When an O atom (bonded to 2 In and 1 Ga; 3.06 Å from the defect) at interstitial H (charge -1; as a hydroxyl; nearest metals Ga at 2.5 Å, In at 2.5 Å, Ga at 2.5 Å, Ga at 2.8 Å and In at 2.9 Å) in amorphous indium-gallium oxide (1:5 In:Ga) is calculated with HSE06 on r2SCAN geometries (remark: such values missed their lab check; a learned potential made the glass; metals trap two of the electrons, and in HSE06 such forms are almost never as stable as charge +1), the quadrupole coupling C_Q of ¹⁷O is 6.09 MHz.

When vacant Se site in free-standing monolayer 1T-PtSe2 is calculated with hybrid DFT (HSE06) (remark: such values missed their lab check), the transition level above valence band (+1/0) is 0.33 eV, the transition level below conduction band (+1/0) is 1.65 eV, the transition level relative to the vacuum level (+1/0) is -5.81 eV, the transition level above valence band (0/-1) is 1.54 eV, the transition level below conduction band (0/-1) is 0.44 eV and the transition level relative to the vacuum level (0/-1) is -4.59 eV.